Calculated properties

According to HISS, the (0 1 0) facet of anticotunnite Li₂S (3.8 Å thick film) has a calculated E_gap of 3.87 eV.

At the r2SCAN meta-GGA level, the (110) surface of Li2SiO3 (Cmc21) (14.0 Å film) shows a calculated E_gap of 4.99 eV.

According to DFT (PBEsol), the (0 1 0) facet of Ir1 La2 Pd1 (P2₁/m) (6.5 Å thick film) has a calculated E_gap of 0.00 eV.

According to DFT (PBEsol), the (11-20) facet of Co3 Fe3 Mn1 (R3m) (6.1 Å thick film) (remark: doubtful) has a calculated E_gap of 0.00 eV.